Calculated properties

| formula | system | functional | remark | result |
|---|---|---|---|---|
| amorphous SiO2 with 4.1 OH per 100 Å² of surface | reaction O-H* + MoO2Cl2 → O-MoO2Cl* + HCl at a full inhibitor layer of butyltrihydroxysilane (bound by Si(nBu)(OH)3 + H* → SiC4H11O2* + H2O; 2.8 per nm²), 1.45 nm² cell | r2SCAN+rVV10 | an unconfirmed saddle; one patch of a glass that a learned potential made; the slab has a lower form | reacting H–Cl bond distance at the saddle point 1.44 Å; reacting Mo–O bond distance at the saddle point 2.10 Å; reacting O–H bond distance at the saddle point 1.36 Å; reacting Mo–Cl bond distance at the saddle point 2.84 Å |
| NH3 adsorbed on bare Au(111) | coverage 0.86 per nm², intact | r2SCAN+rVV10 | this method missed its lab check; the real surface's reconstruction is left out | E_ads (negative for stable adsorption) -0.67 eV |
| the gas-phase dissociation GaH2(OEt)⁺ → GaH2 + OEt⁺ (rearranged) | - | ωB97M-V//ωB97X-D3(BJ) | not checked against measurements | energy of dissociation at 0 K 1.05 eV |
| ZB indium monophosphide | substitutional Si impurity at the In site (Si(In)), charge +1, atom: In with 4 P at 2.55 to 2.63 Å, 4.1 Å from the defect | r2SCAN ΔSCF | such values missed their lab check, which had only other elements; one k-point can split like atoms by about 0.3 eV | In 3d core-level shift relative to the perfect crystal 0.30 eV; In 3d BE shift due to initial-state effects, relative to the perfect lattice 0.30 eV; final-state contribution to the In 3d core-level shift relative to the perfect crystal 0.00 eV |